Calculated properties

PdSi2 (Pnnm, #58) by HSE06 (remark: doubtful: it includes the strain energy of another functional's geometry) → relative energy vs. the C2/m polymorph -53.54 meV atom⁻¹
TiS2 (titanium(IV) sulfide) (Pa-3, #205) by LDA (VWN) (remark: doubtful: it includes the strain energy of another functional's geometry) → relative energy vs. the C2/m polymorph 100.7 meV atom⁻¹